Computed values

Compound, Symmetry, Functional, B0 [GPa]
Hf3Te4, P6_3/m, DFT (r2SCAN), 53